Simulation summary

Calculations on AgCu₂In (No. 216) (at 6 GPa) with MACE-MPA-0 (machine-learned potential) yield a V/N of 15.2 Å^3/atom.